baddeleyite-type hafnium oxide, vanadium atom occupying a Hf lattice site by r2SCAN meta-GGA -> distance between V and its nearest neighbor O in the -2 charge state 2.03 Å, off-centre displacement of the V atom at charge -2 0.21 Å